Simulation summary

Ca2MgPd2 (Immm) was studied in TASK (remark: not checked against measurements), where its ballistic conductance per area (across the (001) plane) equals 0.424 ×10¹⁵ S/m², its ballistic conductance per area (across the (100) plane) equals 0.533 ×10¹⁵ S/m², its ballistic conductance per area (across the (010) plane) equals 0.548 ×10¹⁵ S/m², its ballistic conductance per area (across the (110) plane) equals 0.562 ×10¹⁵ S/m², its ballistic conductance per area (across the (101) plane) equals 0.549 ×10¹⁵ S/m² and its ballistic conductance per area (across the (011) plane) equals 0.529 ×10¹⁵ S/m².
β-phase Si$_{3}$N$_{4}$(0001) with 6.0 nm⁻² NH$_{2}$ and 6.0 nm⁻² NH, with 6.0 nm⁻² NH$_{2}$ exchanged for F (1.50 nm² cell) was studied in r²SCAN+rVV10, where its mean Bader charge before the modification (surface Si bonded to 1 F of the added atoms) equals 3.22 e, its mean Bader charge after the modification (surface Si bonded to 1 F of the added atoms) equals 3.27 e, its mean length of the intact back bonds to N before the modification (surface Si bonded to 1 F of the added atoms) equals 1.723 Å and its mean length of the intact back bonds to N after the modification (surface Si bonded to 1 F of the added atoms) equals 1.709 Å.
Within HSE06 on r²SCAN geometries, an O atom (bonded to 2 Ga and 1 Zn at 1.83 to 1.93 Å) in amorphous oxide with a metal composition of In:Ga:Zn = 2:2:1 (defect-free, quenched sample 3) (remark: such values missed their lab check; a learned potential made the glass) is found to have a quadrupole coupling C_Q of ¹⁷O of 5.08 MHz.
Within binary-encounter-Bethe (BEB) theory on Hartree-Fock orbitals with an ωB97M-V threshold, gaseous HfH2 (name: hafnium dihydride) (remark: not checked against measurements; Hartree-Fock's electronic state may differ from DFT's; spin-contaminated) is found to have an electron-impact ionization rate coefficient (Maxwellian electrons, kT = 2 eV) of 1e-15 m³/s, an electron-impact ionization rate coefficient (Maxwellian electrons, kT = 3 eV) of 5.1e-15 m³/s, an electron-impact ionization rate coefficient (Maxwellian electrons, kT = 5 eV) of 2.1e-14 m³/s and an electron-impact ionization rate coefficient (Maxwellian electrons, kT = 10 eV) of 7.5e-14 m³/s.
Within r2SCAN, a Ga atom (bonded to 4 O; 3.20 Å from the defect) at interstitial H (charge -1; as H on metal; nearest metals In at 1.8 Å, Ga at 2.6 Å, Zn at 2.7 Å, Zn at 2.7 Å and In at 2.7 Å) in amorphous oxide with a metal composition of In:Ga:Zn = 2:1:1 (remark: such values missed their lab check; a learned potential made the glass; usually not the lowest form at this charge; includes a lasting rearrangement of the glass; the sign means little, as η is near 1) is found to have a quadrupole coupling C_Q of ⁷¹Ga of 15.6 MHz and a field-gradient asymmetry η of 0.96.
A Cl atom (bonded to Hf; one of 2 alike) of intact adsorbed HfCl4 on clean Si(100)-p(2×2) surface with asymmetric dimers (coverage 0.85 per nm²) was studied in r²SCAN on r²SCAN+rVV10 geometries (remark: at best metastable, as a reacted form is lower), where its Bader charge of Cl (ground state) equals -0.57 e.
Within scalar-relativistic r²SCAN, a pair of neutral In and Ba atoms in vacuum (lowest electronic state found) is found to have a highest occupied orbital energy (1.4 Å apart) of -2.96 eV, a highest occupied orbital energy (1.5 Å apart) of -2.93 eV, a highest occupied orbital energy (1.6 Å apart) of -2.88 eV, a highest occupied orbital energy (1.8 Å apart) of -2.74 eV, a highest occupied orbital energy (2 Å apart) of -2.57 eV and a highest occupied orbital energy (2.2 Å apart) of -2.40 eV.
Within CCSD(T) with measured sublimation enthalpies, the reaction Rh(C2H4)2Cp(g) + 5/4 CH3CH2OH(g) → Rh(s) + 5/4 CH2CO(g) + 9/2 C2H4(g) is found to have a reaction enthalpy at 298 K of 2.61 eV.
The reaction [C4H10O3P]* + Mo(PhEt)2 → [C4H10O3P]Mo(PhEt)* + PhEt (Mo(PhEt)2 = bis(ethylbenzene)molybdenum) at a full inhibitor layer of butylphosphonic acid (bound by BuPO3H2 + OH* → PC4H10O3* + H2O; 3.4 per nm²), less one molecule per cell, on amorphous SiO$_{2}$ film surface with an areal OH density of 4.1/nm² (1.45 nm² cell, gas at 10 Pa) was studied in transition-state theory on HSE06-D3(BJ)//r²SCAN+rVV10 (remark: not checked against measurements; no saddle was found; one patch of a glass that a learned potential made; the products lie above the transition state; the slab has a lower form; with estimated vibrations), where its log10 of the reaction probability per collision (250 °C) equals -26.7.
Within rev-vdW-DF2, rocksalt RhH (remark: not checked against measurements) is found to have a harmonic free energy of formation at 200 °C (from solid Rh and H2 gas at 1 bar) of 0.156 eV/atom, a harmonic free energy of formation at 300 °C (from solid Rh and H2 gas at 1 bar) of 0.179 eV/atom and a harmonic free energy of formation at 400 °C (from solid Rh and H2 gas at 1 bar) of 0.201 eV/atom.
the gas-phase release of a singly charged chlorine cation from AgCl(NH$_{3}$)⁺ to form Ag(NH$_{3}$) was studied in ωB97M-V//ωB97X-D3(BJ) (remark: not checked against measurements), where its dissociation energy at 0 K equals 8.13 eV.
the reaction Ru(acac)* + O* → Ru* + CH3C(O)2CHC(CH3)O* on Ru(10-11) (acac: acetylacetonate) was studied in r²SCAN+rVV10//rev-vdW-DF2 (remark: this method puts whole depositions too far uphill; close to its periodic image, so may depend on the cell's size), where its reaction energy (each species adsorbed separately) equals 0.75 eV.
the gas-phase reaction [La(SiH3)3]2 → 2 La(SiH3)3 was studied in a collision-limit estimate on ωB97M-V//PBE0-D3(BJ) (remark: not checked against measurements; a species has a lower, rearranged form), where its log10 of an upper bound on the high-pressure rate constant in s⁻¹ (200 °C) equals -12.9, its log10 of an upper bound on the high-pressure rate constant in s⁻¹ (300 °C) equals -6.4 and its log10 of an upper bound on the high-pressure rate constant in s⁻¹ (400 °C) equals -1.9.
Hf$_{0.5}$Zr$_{0.5}$O$_{2}$:Ge (Pca2₁, Ge on 6.25% of cation sites) ((001) film at +2% biaxial strain, one quasi-random Hf15Zr15Ge2O64 cell) was studied in r²SCAN+rVV10, where its effective coordination number of Ge equals 5.3, its mean bond length of Ge equals 1.908 Å, its effective coordination number of Hf equals 6.2, its mean bond length of Hf equals 2.120 Å, its effective coordination number of Zr equals 6.4 and its mean bond length of Zr equals 2.144 Å.
Within rev-vdW-DF2, the reaction SiHF3* → SiF3* + H* on Ni/Si-terminated NiSi(010) (axes b < a < c) is found to have a Si-H distance in the transition state (breaking bond) of 1.94 Å, a magnitude of the transition state's imaginary frequency (rigid slab) of 150 cm-1, a net Bader charge on the adsorbate in the transition state of -0.14 e and a zero-point correction to the forward barrier of -0.04 eV.
Within r²SCAN ΔSCF on r²SCAN+rVV10 geometries, a Mg atom (bonded to 2 C, and to 2 O of the surface) of intact adsorbed MgCp2 on bare a-InGaZnO$_{4}$ surface (coverage 0.86 per nm²) (remark: its lab check passed, but had no case like this; one small patch, and a learned potential made the glass; partly dissociated, with a bond stretched by over 18%; its calibration, in a metal, may not carry over; at best metastable, as a reacted form is lower) is found to have a core-level Mg 2p3/2 binding energy (from the vacuum level of the adsorbate-free surface, calibrated to one measured line) of 56.20 eV.
Within r²SCAN+rVV10, H$_{2}$O on the clean diamond(100)-(2×1) surface with symmetric dimers (coverage 0.99 per nm², intact) (remark: this method missed its lab check; a lower magnetic state wasn't used; at best metastable, as a reacted form is lower in r2SCAN+rVV10) is found to have an adsorption energy (negative if bound) of -0.28 eV.
gaseous AlCl2(NH2) (name: amidodichloroaluminium) was studied in ωB97M-V//ωB97X-D3(BJ), where its vertical ionization energy equals 10.51 eV.
The etch step *HfF2 + *O + HF(g) + H2O(g) → *HfF2-F + *O-H + H2O(g) (HF splitting its H-F bond over HfF2 and O, with H2O as the proton's relay) on fluorinated monoclinic HfO2(001), with 7.6 bridging F per nm² (1.06 nm² cell) was studied in ωB97M-V//r²SCAN+rVV10 (remark: not checked against measurements; no saddle was found; the barrier from the intact adsorbed state is unknown; the surface is metastable, as it has a lower form), where its overall barrier (largest rise from any state to a later one, desorption included) equals 0.60 eV.
Within PBE0-D3(BJ)/SMD//B3LYP-D4 with 12 explicit outer waters, ligand substitution in aqueous medium ([WO$_{2}$(OH)$_{2}$(H$_{2}$O)$_{2}$] + C$_{3}$H$_{4}$O$_{4}$ ⇄ [WO$_{2}$(C$_{3}$H$_{3}$O$_{4}$)(OH)(H$_{2}$O)] + 2 H$_{2}$O) (ligand, in any protonation state: malonate) (remark: not checked against measurements, and ωB97M-V/SMD's mean absolute error on binding constants is 1.8 log units) is found to have a log10 of the equilibrium constant at 25 °C of 1.4.
Within LAK on r²SCAN geometries, a Zn atom (bonded to 4 O; 3.57 Å from the defect) at an O vacancy holding one H (charge +1; as H on metal; the missing O was bonded to 1 In, 1 Ga and 2 Zn; nearest metals Ga at 1.9 Å, Zn at 2.0 Å, Zn at 2.4 Å, In at 2.8 Å and Zn at 3.6 Å) in amorphous oxide with a metal composition of In:Ga:Zn = 1:3:6 (remark: such values missed their lab check; a learned potential made the glass) is found to have a quadrupole coupling C_Q of ⁶⁷Zn of 18.1 MHz.
The reaction Al(HCOO)* + HCOOH(g) → Al(HCOO)2* + H* (on O) at a top Al atom (originally bonded to 3 O) on bare amorphous Al$_{2}$O$_{3}$ surface (1.11 nm² cell) was studied in RPBE//r²SCAN+rVV10 (remark: not checked against measurements; one patch of a glass that a learned potential made), where its reaction energy of the ligand's uptake equals -1.98 eV.
Within LAK on r²SCAN geometries, an In atom (bonded to 5 O; to 6 O without the defect; 2.83 Å from the defect) at interstitial H (charge -1; as H on metal; nearest metals In at 1.9 Å, In at 1.9 Å, In at 2.8 Å, Zn at 3.0 Å and Zn at 3.2 Å) in amorphous oxide with a metal composition of In:Ga:Zn = 5:1:6 (remark: such values missed their lab check, which had only other elements; a learned potential made the glass; usually not the lowest form at this charge) is found to have a quadrupole coupling C_Q of ¹¹⁵In of 238 MHz.
The reaction Si-N + HCl → Si-Cl + H-N of one molecule with one Si-N bond in amorphous SiOCN network in which 11% of the atoms are hydrogen (simulation cell Si$_{40}$O$_{40}$N$_{18}$C$_{10}$H$_{14}$) (at one 1.75 Å bond picked for a low product, with the attacked Si bonded to 2 O and 2 N, and the leaving N to 3 Si at angles of 125° and 126° to the bond) was studied in r²SCAN+rVV10 (remark: this method missed its lab check on reaction energies; the glass is a bond-switching model), where its reaction energy (from the free gas and the empty glass, negative if favourable) equals -1.14 eV.